Calculated properties

Calculations on SrCaZrVO6 (F-43m) with DFT-r2SCAN yield a volume of 12.5 Å³/atom.
Calculations on EuS2 (P21/c) with DFT-PBEsol yield a volume of 20.4 Å³/atom.